amorphous mixed oxide of indium, gallium and zinc in the atomic proportions 4:1:1, Ga atom (neighbours O at 1.79, 1.86, 1.87 and 1.89 Å; nearest metal Ga at 2.91 Å), defect-free, melt-quenched sample 6 / r²SCAN ΔSCF (remark: not checked against measurements; a learned potential made the glass) / gallium 2p core-level binding energy minus its mean value in the film without defects: 0.17 eV
Al3N4Y (Cm), cadmium at the aluminum position (Cd_Al), ordered alloy, Wyckoff position 2a, coordinated by 4 N at an average distance of 1.96 Å / r²SCAN with HSE06 band edges + a polaron self-interaction correction (remark: may be too deep; the host's gap may be too narrow; this method missed its lab check) / charge-state transition level (1−/0) referenced to the VBM: 0.76 eV / charge-state transition level (1−/0) under the CBM: 2.95 eV
Cu (Fm-3m), tungsten atoms randomly occupying copper lattice sites, 5.8 for every 100 atomic sites of the perfect crystal / r²SCAN on PBEsol geometries / rough proportion of the projected density of states (PDOS) at the Fermi energy due to copper: 74 % / rough proportion of the projected density of states (PDOS) at the Fermi energy due to tungsten: 26 %
sapphire (Al2O3), calcium-chlorine pair (Ca_Al–Cl_O), lowest-energy configuration for each charge state / DFT-r2SCAN (remark: the supercell may bias an open shell's anisotropy; not checked against measurements) / lowest eigenvalue of the elastic dipole tensor in charge state +2, with the Fermi level at the VBM (positive for lattice expansion): 28.3 eV / intermediate principal value of the elastic dipole tensor (positive = expansive) for charge state +2, Fermi level at the VBM: 36.5 eV / highest elastic dipole principal value for the defect with charge +2, Fermi level at the top of the valence band (expansion positive): 50.6 eV
anatase TiO2(001) hydroxylated to 4.7 terminal OH groups/nm², surface Ti atom (bonded to 5 O, and to N of the adsorbate; 1.6 Å below the adsorbate-free surface's top heavy atom) beside intact adsorbed BuNH2, adsorbed at a surface density of 0.78 × 10¹⁴ per cm² / r²SCAN ΔSCF on r²SCAN+rVV10 geometries (remark: the real surface's full reconstruction is left out; at best metastable, as a reacted form is lower; less sure for a transition metal in a compound) / Ti 2p3/2 binding energy shift relative to the substrate peak: -0.15 eV / initial-state part of BE(Ti 2p3/2) − BE(substrate Ti 2p3/2): -0.28 eV / relaxation contribution to the Ti 2p3/2 chemical shift with respect to the substrate peak: 0.13 eV
clean RuO2(110), ordered monolayer of the thiol C18H38S (R-SH → RS* + H*, R = octadecyl, H* on a surface anion) / optB88-vdW on rev-vdW-DF2 geometries (remark: this kind of calculation missed its lab check; r2SCAN+rVV10's magnetism here may be an artefact; at one density or more, without spin, though the layer may be magnetic) / optimal packing density among 2.55, 3.4 and 5.1 (lowest energy per molecule): 2.55 molecules/nm²
hydroxylated rutile SnO2(110), with 4.7 terminal OH and 4.7 bridging OH per nm², reaction O-Sn(NMe2)3* → O-Sn(NMe2)(NMeCH2)* + HNMe2 (hydrogen transfer between ligands; following O-H* + Sn(NMe2)4 → O-Sn(NMe2)3* + HNMe2; the grafted Sn is bonded to one O and one OH of the surface), 1.29 nm² cell / r²SCAN+rVV10 (remark: not checked against measurements; a structure isn't fully relaxed; sensitive to the slab's thickness; the starting surface has a lower form) / reaction energy to the separated products at the best site found: 2.02 eV
amorphous mixed oxide of indium, gallium and zinc in the atomic proportions 1:3:6, O atom (neighbours Ga at 1.84 Å (which has 4 O), Ga at 1.88 Å (3 O), Zn at 1.97 Å (4 O); 3.0 Å from the defect) at an O vacancy holding one H (charge 0; as H on metal; the missing O was bonded to 1 Ga and 3 Zn; nearest metals Zn at 1.6 Å, Ga at 1.8 Å, Zn at 2.2 Å, Zn at 2.7 Å and Zn at 3.5 Å) / HSE06 on r²SCAN geometries (remark: a learned potential made the glass; this form is never the stable one in HSE06) / s-like net spin within the atom's PAW radius: 0.005 electrons / α minus β p-electron population in the atom's PAW sphere: 0.037 electrons
V_O point defect at the 180° DW on (010) in o-HfO2 (Pca2_1), with the tetragonal pattern kept and the polar layers in register, at +1% biaxial strain across the polar axis, charge 0, defect at (0.25, 0.75, 0.25) of the non-polar parent's cell, 3-fold O site, one defect per 53 Å² of wall / r²SCAN+rVV10 (remark: not checked against measurements) / defect-to-DW binding energy (positive means attraction): 0.071 eV / defect energy offset between the two domains, magnitude: 0.001 eV
diamond (C), iron substitutional (Fe_C), lowest-energy configuration for each charge state / DD-r²SCAN / charge-state transition level (0/1+) referenced to the VBM: 0.50 eV / pressure coefficient of ε(+1/0) − E_V: -1 meV/GPa / linear pressure coefficient of E_CBM − ε(+1/0): 7 meV/GPa
the transition state for diffusion of C into the Al-terminated Al3Ta(110) surface, 1.4 C atoms/nm², between its most stable site on the surface and that up to 2.15 Å deep / rev-vdW-DF2 / C local-mode frequency, lower of two normal to the migration path, host frozen: 441 cm^-1 / wavenumber ν̃ of the higher of two localised C modes across the path in a static lattice: 689 cm^-1
10-cation-layer free-standing slab of F-43m zinc blende ZnO bounded by (110) faces, indexed using lattice parameters 4.5, 4.5 and 4.5 Å, 2×2 simulation cell, 3 H2O per 58 Å² added to each of the two surfaces / r²SCAN+rVV10 (remark: this method missed its lab check) / specific surface energy (mean of both faces, relative to the crystal and free H2O at 0 K): 0.16 J m⁻² / ΔE_ads per H2O vs. the bare slab (exothermic if negative): -1.438 eV
BCl3 adsorbed on GaAs(110) with one OH on each top Ga and one H on each top As, coverage 0.74 per nm², reacted: split into BOHCl2 (with OH from the surface, unbound) and Cl (on Ga), 1 B-Cl bond opened / ωB97M-V//r²SCAN+rVV10 (remark: not checked against measurements; the surface is metastable, as it has a lower form; other products may be lower) / energy change on reactive adsorption of the gas-phase molecule (negative if exothermic): -2.32 eV
amorphous mixed oxide of indium, gallium and zinc in the atomic proportions 10:1:1, O atom (neighbours Ga at 1.85 Å (which has 4 O), In at 2.15 Å (6 O), In at 2.17 Å (5 O), In at 2.31 Å (6 O)), sample 5, generated by quenching, no defect introduced, smeared by 1 eV, energy axis anchored to the peak position measured for ZnO / r²SCAN with half a core hole (remark: such values missed their lab check; a learned potential made the glass) / O K-edge XANES onset energy at σ = 0.25 Mb: 531.90 eV / normalized first moment of the O K-edge XAS spectrum over 528–548 eV: 538.94 eV / oxygen K-edge absorption peak energy (1st of 3 peaks): 534.4 eV / O K-edge absorption peak energy (2nd of 3 peaks): 538.2 eV / energy of the 3rd of 3 absorption maxima at the oxygen K edge: 540.5 eV
ZrC (Fm-3m), Ag migration by the vacancy mechanism, on C's site, paired with a vacancy of C / DFT-r2SCAN (remark: this method missed its lab check) / Q at fixed vacancy concentration: 3.29 eV
GaInO4Zn (P2/m), tungsten-vacancy pair (W_In–V_Ga), Ga and Zn ordered in rows, charge -1, spin 1/2, on the In site with 6 O at a mean 2.19 Å, about C1 symmetry, nucleus: O with 1 W at 1.98 Å, 1 Zn at 2.08 Å and 2 In at 2.22 to 2.23 Å, 1.98 Å from the atom with the most spin / DFT-HSE06 (remark: sensitive to the k-mesh) / ¹⁷O hyperfine coupling (A_xx + A_yy + A_zz)/3: -1.74 MHz / ¹⁷O dipolar hyperfine coupling T (A∥ = a_iso + 2T): -6.73 MHz / quadrupolar coupling constant χ of oxygen-17: 1.43 MHz / electric field gradient asymmetry parameter: 0.45 / site spin magnetisation (Voronoi-cell integration): 0.050 electrons / net p-electron spin within the atom's projector augmented-wave sphere: 0.017 electrons